Compound, Case, Functional, Remark, Result
amorphous Ga-Zn oxide (Ga:Zn = 1:1), "Ga atom (bonded to 4 O; 3.44 Å from the defect) at interstitial H (charge -1; as H on metal; nearest metals Ga at 1.5 Å, Zn at 2.1 Å, Ga at 2.7 Å, Zn at 2.9 Å and Ga at 3.1 Å)", LAK on r2SCAN geometries, such values missed their lab check; a learned potential made the glass; usually not the lowest form at this charge, ⁷¹Ga quadrupolar coupling constant C_Q 13.4 MHz
a-InGaO (In:Ga = 1:5), "Ga atom (neighbours O at 1.82, 1.82, 1.87 and 1.87 Å; nearest metal Ga at 2.88 Å; 3.35 Å from the defect) at interstitial H (charge +1; as a hydroxyl; nearest metals Ga at 2.5 Å, Ga at 2.6 Å, In at 2.7 Å, Ga at 3.2 Å and Ga at 3.4 Å)", r2SCAN, such values missed their lab check; a learned potential made the glass; includes a lasting rearrangement of the glass, ⁷¹Ga quadrupolar coupling constant C_Q -20.4 MHz; asymmetry parameter η of the electric field gradient tensor 0.73
a-InGaO (In:Ga = 1:2), "Ga atom (bonded to 4 O; 3.70 Å from the defect) at an O vacancy holding two H (charge 0; as two H on metals; the missing O was bonded to 3 Ga; nearest metals Ga at 1.9 Å, Ga at 2.3 Å, Ga at 2.7 Å, Ga at 3.0 Å and Ga at 3.3 Å)", r2SCAN, such values missed their lab check; a learned potential made the glass; includes a lasting rearrangement of the glass, ⁷¹Ga quadrupolar coupling constant C_Q -14.0 MHz; asymmetry parameter η of the electric field gradient tensor 0.41
amorphous Ga-Zn oxide (Ga:Zn = 2:1), "Ga atom (bonded to 4 O; 1.95 Å from the defect) at an O vacancy (charge +2; the missing O was bonded to 2 Ga and 1 Zn; nearest metals Ga at 2.0 Å, Ga at 2.4 Å, Zn at 2.9 Å, Ga at 3.0 Å and Zn at 3.7 Å)", HSE06 on r2SCAN geometries, such values missed their lab check; a learned potential made the glass; includes a lasting rearrangement of the glass, ⁷¹Ga quadrupolar coupling constant C_Q -22.8 MHz
amorphous indium gallium zinc oxide with an atomic ratio of In:Ga:Zn = 1:4:1, "Ga atom (bonded to 5 O; 2.46 Å from the defect) at an O vacancy (charge +2; the missing O was bonded to 1 In, 2 Ga and 1 Zn; nearest metals In at 2.4 Å, Ga at 2.5 Å, Zn at 2.7 Å, Ga at 2.8 Å and Zn at 3.2 Å)", HSE06 on r2SCAN geometries, "such values missed their lab check; a learned potential made the glass; includes a lasting rearrangement of the glass; the sign means little, as η is near 1", ⁷¹Ga quadrupolar coupling constant C_Q 19.1 MHz
amorphous indium gallium zinc oxide with an atomic ratio of In:Ga:Zn = 3:2:1, "Ga atom (neighbours O at 1.84, 1.87, 1.87 and 1.92 Å; nearest metal In at 3.17 Å; 2.46 Å from the defect) at interstitial H (charge +1; as a hydroxyl; nearest metals Zn at 2.4 Å, Ga at 2.5 Å, Zn at 2.5 Å, In at 2.9 Å and In at 3.1 Å)", LAK on r2SCAN geometries, such values missed their lab check; a learned potential made the glass, ⁷¹Ga quadrupolar coupling constant C_Q 14.8 MHz; asymmetry parameter η of the electric field gradient tensor 0.49
amorphous In-Ga oxide (In:Ga = 2:1), "Ga atom (bonded to 5 O; 3.73 Å from the defect) at interstitial H (charge -1; as a hydroxyl; nearest metals Ga at 2.5 Å, In at 2.6 Å, In at 2.7 Å, Ga at 2.8 Å and In at 3.5 Å)", r2SCAN, "such values missed their lab check; a learned potential made the glass; it may ionize in a larger cell; metals trap two of the electrons, and in HSE06 such forms are almost never as stable as charge +1; the sign means little, as η is near 1", ⁷¹Ga quadrupolar coupling constant C_Q -10.1 MHz; asymmetry parameter η of the electric field gradient tensor 0.99
non-crystalline Ga2O3, "Ga atom (neighbours O at 1.81, 1.84, 1.85 and 1.87 Å; nearest metal Ga at 3.02 Å; 3.94 Å from the defect) at an O vacancy (charge +2; the missing O was bonded to 3 Ga; nearest metals Ga at 2.4 Å, Ga at 2.5 Å, Ga at 2.7 Å, Ga at 3.1 Å and Ga at 3.7 Å)", HSE06 on r2SCAN geometries, such values missed their lab check; a learned potential made the glass; includes a lasting rearrangement of the glass, ⁷¹Ga quadrupolar coupling constant C_Q 10.3 MHz; asymmetry parameter η of the electric field gradient tensor 0.87
a-GaZnO (Ga:Zn = 5:1), "Ga atom (bonded to 4 O; 3.06 Å from the defect) at interstitial H (charge -1; as H on metal; nearest metals Ga at 1.5 Å, Ga at 2.4 Å, Ga at 2.6 Å, Ga at 3.0 Å and Ga at 3.1 Å)", HSE06 on r2SCAN geometries, such values missed their lab check; a learned potential made the glass; usually not the lowest form at this charge, ⁷¹Ga quadrupolar coupling constant C_Q -19.5 MHz
a-GaZnO (Ga:Zn = 1:2), "Ga atom (bonded to 4 O; 3.42 Å from the defect) at interstitial H (charge -1; as H on metal; nearest metals Zn at 1.6 Å, Zn at 1.8 Å, Ga at 3.2 Å, Ga at 3.4 Å and Zn at 3.5 Å)", HSE06 on r2SCAN geometries, such values missed their lab check; a learned potential made the glass; usually not the lowest form at this charge; includes a lasting rearrangement of the glass, ⁷¹Ga quadrupolar coupling constant C_Q 9.8 MHz
amorphous InGaZnO4 cooled from the melt at 3 K/ps, "Ga atom (bonded to 5 O; to 4 O without the defect; 3.79 Å from the defect) at an O vacancy holding two H (charge +2; as one H on metal and a hydroxyl; the missing O was bonded to 2 In and 2 Zn; nearest metals In at 2.1 Å, In at 2.1 Å, Zn at 2.2 Å, Zn at 2.5 Å and Ga at 3.4 Å)", r2SCAN, such values missed their lab check; a learned potential made the glass, ⁷¹Ga quadrupolar coupling constant C_Q 26.0 MHz; asymmetry parameter η of the electric field gradient tensor 0.88
amorphous indium gallium zinc oxide with an atomic ratio of In:Ga:Zn = 1:2:1, "Ga atom (neighbours O at 1.78, 1.85, 1.86 and 2.10 Å; nearest metal Zn at 2.91 Å; 2.61 Å from the defect) at an O vacancy (charge +2; the missing O was bonded to 1 In, 1 Ga and 1 Zn; nearest metals In at 2.1 Å, Zn at 2.3 Å, Ga at 2.6 Å, Ga at 3.7 Å and Ga at 3.9 Å)", HSE06 on r2SCAN geometries, "such values missed their lab check; a learned potential made the glass; the sign means little, as η is near 1", ⁷¹Ga quadrupolar coupling constant C_Q 38.2 MHz; asymmetry parameter η of the electric field gradient tensor 0.98
amorphous indium gallium zinc oxide with an atomic ratio of In:Ga:Zn = 1:3:2, "Ga atom (bonded to 4 O; 3.78 Å from the defect) at interstitial H (charge -1; as H on metal; nearest metals Zn at 1.6 Å, Ga at 1.9 Å, Ga at 2.7 Å, Zn at 2.7 Å and Zn at 3.6 Å)", HSE06 on r2SCAN geometries, such values missed their lab check; a learned potential made the glass; usually not the lowest form at this charge, ⁷¹Ga quadrupolar coupling constant C_Q 6.9 MHz
amorphous indium gallium zinc oxide with an atomic ratio of In:Ga:Zn = 2:3:1, "Ga atom (bonded to 4 O at 1.82 to 1.87 Å), defect-free, quenched sample 8", HSE06 on r2SCAN geometries, such values missed their lab check; a learned potential made the glass, ⁷¹Ga quadrupolar coupling constant C_Q 17.3 MHz
amorphous indium gallium zinc oxide with an atomic ratio of In:Ga:Zn = 4:1:1, "Ga atom (bonded to 4 O; 3.20 Å from the defect) at an O vacancy (charge +2; the missing O was bonded to 2 In, 1 Ga and 1 Zn; nearest metals Zn at 2.2 Å, Ga at 2.3 Å, In at 2.5 Å, In at 2.5 Å and Ga at 3.2 Å)", r2SCAN, such values missed their lab check; a learned potential made the glass; includes a lasting rearrangement of the glass, ⁷¹Ga quadrupolar coupling constant C_Q 13.5 MHz; asymmetry parameter η of the electric field gradient tensor 0.37
amorphous indium gallium zinc oxide with an atomic ratio of In:Ga:Zn = 1:1:2, "Ga atom (bonded to 4 O; 3.74 Å from the defect) at an O vacancy (charge 0; the missing O was bonded to 1 Ga and 3 Zn; nearest metals Ga at 1.4 Å, Zn at 1.7 Å, Zn at 1.7 Å, Zn at 2.3 Å and Zn at 3.3 Å)", r2SCAN, such values missed their lab check; a learned potential made the glass, ⁷¹Ga quadrupolar coupling constant C_Q 22.1 MHz; asymmetry parameter η of the electric field gradient tensor 0.58
a-GaZnO (Ga:Zn = 1:5), "Ga atom (bonded to 4 O; 3.10 Å from the defect) at interstitial H (charge +1; as a hydroxyl; nearest metals Zn at 2.4 Å, Zn at 2.6 Å, Zn at 3.1 Å, Ga at 3.1 Å and Zn at 3.1 Å)", HSE06 on r2SCAN geometries, such values missed their lab check; a learned potential made the glass, ⁷¹Ga quadrupolar coupling constant C_Q 17.4 MHz